DFT results

GaInS3(11-20) slab in No. 161, 6.4 Å film by PET-OMat-S (machine-learned potential) -> surface energy 0.2 J m-2